{"formula": "tetragonal MnRu5Al4", "sg": "P4/mmm, no. 123", "case": "(110) facet, t_film = 4.2 Å", "xc": "PET-OMat-S (machine-learned potential)", "γ_surf [J m⁻²]": 2.26}
{"formula": "orthorhombic In3Ga2AsSb4", "sg": "Imm2, no. 44", "case": "(100) facet, t_film = 8.9 Å", "xc": "MACE-MPA-0+D3(BJ) (machine-learned potential)", "γ_surf [J m⁻²]": 0.60}
{"formula": "trigonal InGaP2", "sg": "P3m1, no. 156", "case": "(11-20) facet, t_film = 4.0 Å", "xc": "vdW-DF-cx", "remark": "doubtful: it includes the strain energy of another functional's geometry", "γ_surf [J m⁻²]": 0.68}
{"formula": "tetragonal Co2NiAg", "sg": "P4mm, no. 99", "case": "(110) facet, t_film = 3.7 Å", "xc": "DFT (r2SCAN)", "remark": "doubtful: it includes the strain energy of another functional's geometry", "γ_surf [J m⁻²]": 1.79}